We ran PBEsol on Sn3Ge3Si2 (space group Pmm2) (+1% uniaxial strain along [010]) and found that its computed band gap is 0.00 eV.
When Sr2ZrRuO6 (space group I4/m) (+3.6% biaxial strain in the (001) plane, other dimensions held) is calculated with r2SCAN, the computed band gap is 0.00 eV.
When ordered SnSe$_{0.25}$S$_{0.25}$Te$_{0.5}$ (space group P2/m) is calculated with HSEsol (remark: doubtful: the step to a band edge, which was taken from another method's bands, may not hold here), the computed band gap is 0.00 eV.
When AuSbS2 (space group P4mm) (+1.2% uniaxial strain along [110]) is calculated with PBE+D3(BJ), the computed band gap is 0.00 eV.